Calculated properties

At the DFT-HSE06 level, TiVN₂ [C2/m, monoclinic] shows a calculated bandgap of 0.00 eV. At the DFT (LDA) level, LaBi2O4Br [P4/mmm] shows a calculated bandgap of 0.93 eV. According to MGGAC, V₂MoO₈ [Cmm2, orthorhombic] (+2% strain along the [100] axis, no transverse cell relaxation) has a calculated bandgap of 1.37 eV. According to DFT-HSE06, KCuO [I4/mmm, tetragonal] ((001) biaxial strain, ε = -1.5%) has a calculated bandgap of 2.88 eV.